| Formula | Space group | Theory | Calculated smallest valence-to-conduction band separation at the same k-point [eV] |
|---|---|---|---|
| BiSc₃S₆ | P2₁/m | DFT-HSE06 | 2.45 |